{"formula": "EuScAs", "sg": "I4/mmm", "xc": "r2SCAN", "Fermi-level density of states [per eV per atom]": 0.55}
{"formula": "monoclinic Pd₂RhY₆", "sg": "P2₁/c, No. 14", "xc": "r2SCAN", "cell volume per atom [Å3/atom]": 27}